Within MACE-MPA-0 (machine-learned potential), NbO4Ti (I-4m2) (-1.6% uniaxial strain along [110]) is found to have a strain energy per atom of 1.388 meV per atom and a tension-positive uniaxial stress of -2.215 GPa. GeSb4Se8Sn (Cm) (-1.5% biaxial strain in the (010) plane) was studied in r2SCAN meta-GGA, where its strain energy per atom equals 2.183 meV per atom and its average in-plane normal stress (+ tensile, − compressive) equals -0.803 GPa. Within MACE-MPA-0 (machine-learned potential), PbSn4S5 (I4/mmm) (+1.6% biaxial strain in the (001) plane) is found to have a strain energy per atom of 5.081 meV per atom and an average in-plane normal stress (+ tensile, − compressive) of 1.925 GPa. C4Ge2Si3Sn3 (Cm) (+3% biaxial strain in the (001) plane) was studied in PET-OMAD-S (machine-learned potential), where its strain energy per atom equals 19.13 meV per atom and its average in-plane normal stress (+ tensile, − compressive) equals 5.990 GPa. Ba3O9W2 (R-3c) (+0.75% shear strain between [1-100] and [0001]) was studied in PET-OMAD-S (machine-learned potential), where its strain energy per atom equals 0.030 meV per atom and its shear stress τ equals 0.092 GPa. monoclinic CoGe (+2.4% biaxial strain in the (001) plane, other dimensions held) was studied in PET-MAD-S 1.6 (machine-learned potential), where its strain energy per atom equals 15.53 meV per atom and its average in-plane normal stress (+ tensile, − compressive) equals 7.493 GPa. Al6Cu2Rh (C2/m) (+2% uniaxial strain along [100], other dimensions held) was studied in PET-OMat-S (machine-learned potential), where its strain energy per atom equals 3.455 meV per atom and its tension-positive uniaxial stress equals 3.271 GPa. ordered AlSe0.75S0.25 (P3m1) (+1% uniaxial strain along [11-20]) was studied in PBE+D3, where its strain energy per atom equals 0.552 meV per atom and its tension-positive uniaxial stress equals 0.831 GPa.